Calculated properties

* beta-silicon nitride, vacancy on the N sublattice (V_N), on the N site with 3 Si neighbours at a mean 1.74 Å, net spin 1 μB at charge 0 and 0 μB at charge -1, in a metastable form at charge 0: HISS (remark: from an extrapolated curve; such barriers missed their lab check, and real ones can be far lower) Eb,n (classical, CC diagram, q = 0 before capture) 0.95 eV
* monoclinic HfO2 in P21/c, Tc on Hf's site, net spin 2 μB at charge +1 and 3 μB at charge 0: HSE (remark: the host also self-traps holes; from an extrapolated curve; such barriers missed their lab check, and real ones can be far lower) classical barrier for hole capture at charge state 0 (configuration-coordinate diagram) 0.10 eV
* alpha-quartz silica in P3221, Se-on-O substitution (Se_O), net spin 1 μB at charge +1 and 0 μB at charge 0: HISS (remark: such barriers missed their lab check, and real ones can be far lower) classical barrier for hole capture at charge state 0 (configuration-coordinate diagram) 0.76 eV, Marcus activation energy for hole capture by the defect in charge state 0 0.68 eV
* IGZO in P2/m, Sb-on-Ga substitution (Sb_Ga), with its cations ordered, net spin 0 μB at charge +2 and 1 μB at charge +1: HSE (remark: one charge is never the lowest (negative U); from an extrapolated curve; such barriers missed their lab check, and real ones can be far lower) Eb,n (classical, CC diagram, q = +2 before capture) 0.11 eV, Marcus barrier for electron capture in charge state +2 0.15 eV, Marcus activation energy for hole capture by the defect in charge state +1 0.58 eV
* HfZrO4 in Pc, vacancy of O, on the O site with 2 Hf + 1 Zr neighbours at a mean 2.11 Å, net spin 0 μB at charge +2 and 1 μB at charge +1: r²SCAN (remark: the host also self-traps holes; such barriers missed their lab check, and real ones can be far lower) classical barrier for hole capture at charge state +1 (configuration-coordinate diagram) 0.92 eV, Marcus activation energy for hole capture by the defect in charge state +1 0.79 eV
* diamond cubic silicon in Fd-3m, Ir interstitial (Ir_i), net spin 1 μB at charge 0 and 0 μB at charge -1: HSE (remark: such barriers missed their lab check, and real ones can be far lower) Eb,n (classical, CC diagram, q = 0 before capture) 0.28 eV, Marcus barrier for electron capture in charge state 0 0.13 eV, Marcus activation energy for hole capture by the defect in charge state -1 0.25 eV
* alpha-alumina in R-3c, Ir-on-Al substitution (Ir_Al), net spin 2 μB at charge -2 and 1 μB at charge -3: HISS (remark: one charge is never the lowest (negative U); the spin is unsure; a lower electronic state was found; one vibration describes it poorly; the carrier changes its orbital on the way; such barriers missed their lab check, and real ones can be far lower) Eb,n (classical, CC diagram, q = -2 before capture) 0.57 eV, Marcus barrier for electron capture in charge state -2 0.16 eV, Marcus activation energy for hole capture by the defect in charge state -3 2.30 eV
* zinc-blende Si0.5Ge0.5, F interstitial (F_i), an ordered alloy, net spin 0 μB at charge +1 and 1 μB at charge 0: HSE (remark: the same atoms are lower as another defect; one charge is never the lowest (negative U); from an extrapolated curve; such barriers missed their lab check, and real ones can be far lower) Eb,n (classical, CC diagram, q = +1 before capture) 0.00 eV, Marcus barrier for electron capture in charge state +1 0.00 eV, Marcus activation energy for hole capture by the defect in charge state 0 0.31 eV
* 4H-silicon carbide, vacancy on the C sublattice (V_C), on the quasi-cubic site of C, net spin 0 μB at charge 0 and 1 μB at charge -1: HISS (remark: one charge is never the lowest (negative U); the carrier changes its orbital on the way; from an extrapolated curve; such barriers missed their lab check, and real ones can be far lower) Eb,n (classical, CC diagram, q = 0 before capture) 0.00 eV
* monoclinic zirconia in P21/c, Os-on-Zr substitution (Os_Zr), net spin 1 μB at charge +3 and 2 μB at charge +2: HISS (remark: the host also self-traps holes; such barriers missed their lab check, and real ones can be far lower) classical barrier for hole capture at charge state +2 (configuration-coordinate diagram) 0.00 eV, Marcus activation energy for hole capture by the defect in charge state +2 0.01 eV
* wurtzite gallium nitride in P63mc, Ge-on-N substitution (Ge_N), net spin 0 μB at charge +5 and 1 μB at charge +4, in a metastable form at charge +4: r²SCAN (remark: it has rearranged away from the named sites; the same atoms are lower as another defect; one charge is never the lowest (negative U); an unsure charge correction; from an extrapolated curve; such barriers missed their lab check, and real ones can be far lower) Eb,n (classical, CC diagram, q = +5 before capture) 0.21 eV, Marcus barrier for electron capture in charge state +5 0.17 eV, Marcus activation energy for hole capture by the defect in charge state +4 0.26 eV
* beta-gallium oxide in C2/m, Ga self-interstitial (Ga_i), net spin 1 μB at charge +2 and 0 μB at charge +1: HSE (remark: one charge is never the lowest (negative U); the host also self-traps holes; such barriers missed their lab check, and real ones can be far lower) classical barrier for hole capture at charge state +1 (configuration-coordinate diagram) 1.21 eV
* CuAu-I ordered In0.5Ga0.5As, vacancy on the In sublattice (V_In), net spin 2 μB at charge -1 and 1 μB at charge -2: DD-r2SCAN (remark: from an extrapolated curve; such barriers missed their lab check, and real ones can be far lower) classical barrier for hole capture at charge state -2 (configuration-coordinate diagram) 0.37 eV
* germanium-I, Ge self-interstitial (Ge_i), net spin 0 μB at charge +2 and 1 μB at charge +1: r²SCAN (remark: one charge is never the lowest (negative U); one vibration describes it poorly; one charge would lose its carrier to a band; the carrier changes its orbital on the way; such barriers missed their lab check, and real ones can be far lower) classical barrier for hole capture at charge state +1 (configuration-coordinate diagram) 0.10 eV
* hafnon (hafnium silicate), vacancy on the O sublattice (V_O), net spin 1 μB at charge -1 and 0 μB at charge -2: HISS (remark: one charge is never the lowest (negative U); the spin is unsure; a lower electronic state was found; such barriers missed their lab check, and real ones can be far lower) Eb,n (classical, CC diagram, q = -1 before capture) 0.00 eV, Marcus barrier for electron capture in charge state -1 0.00 eV
* bixbyite In2O3 in Ia-3, vacancy of In, on the In site with 6 O neighbours at a mean 2.19 Å, net spin 1 μB at charge 0 and 0 μB at charge -1: HSE (remark: one charge is never the lowest (negative U); a lower electronic state was found; such barriers missed their lab check, and real ones can be far lower) Eb,n (classical, CC diagram, q = 0 before capture) 0.18 eV, Marcus barrier for electron capture in charge state 0 0.16 eV